We ran rSCAN on Sn5Ge3 (No. 8) (+3% axial strain in the [010] direction) and found that its density of states within about 0.2 eV of the Fermi level is 0.061 states/eV per atom. When MgZrBi2 (No. 166) (+1% axial strain in the [0001] direction) is calculated with r2SCAN, the density of states within about 0.2 eV of the Fermi level is 0.355 states/eV per atom and the mean Fermi velocity is 5.213 10⁵ m/s.